Computed values

V4AlSe8 [F-43m], Sn_V, on 1 of 8 sublattice sites by DFT-r2SCAN -> average nearest-neighbor distance at the 9-coordinate dopant site 2.964 Å
Rb2CdSnCl6 [R-3], Ca_Rb, on 1 of 8 sublattice sites by DFT-r2SCAN (remark: doubtful: the result may have an error that comes from the set-up or the analysis) -> average nearest-neighbor distance at the 9-coordinate dopant site 3.244 Å
CaMgAl [P-62m], Ge_Al (next to 6 Ca and 3 Mg), on 1 of 9 sublattice sites by DFT-r2SCAN -> average nearest-neighbor distance at the 9-coordinate dopant site 3.053 Å, atomic volume change ΔΩ/Ω_0 -1.521 %
YCuIn [P31m], Fe_Cu (next to 3 In and 6 Y), on 1 of 9 sublattice sites by DFT-r2SCAN -> average nearest-neighbor distance at the 9-coordinate dopant site 2.934 Å, atomic volume change ΔΩ/Ω_0 0.286 %
MgAgCu [P4/nmm], Zn_Cu, on 1 of 8 sublattice sites by DFT-PBEsol -> average nearest-neighbor distance at the 9-coordinate dopant site 2.645 Å, atomic volume change ΔΩ/Ω_0 0.694 %
NaCdAs [Pnma], Sn_As, doped with 12.5% tin by DFT-r2SCAN -> average nearest-neighbor distance at the 9-coordinate dopant site 3.066 Å, atomic volume change ΔΩ/Ω_0 2.226 %
Ba2LaRuO6 [R-3], Sc_Ba, on 1 of 6 sublattice sites by DFT-r2SCAN (remark: not the ground state; doubtful: a label or description may not fit the structure that was computed) -> average nearest-neighbor distance at the 9-coordinate dopant site 2.554 Å